First-principles data

Task: estimate the HSE06 result for an O vacancy with added S near the interface of amorphous SiO2 on amorphous InGaZnO4 (model 2) (1.3 Å into the amorphous InGaZnO4 from interface 2) (remark: one site in one model; the glass itself may hold the carrier; includes a wider rearrangement of the stack; its depth differs with its charge; this method missed its lab check).
Answer: thermodynamic transition level ε(+2/0) relative to the valence band maximum of amorphous InGaZnO₄ 1.93 eV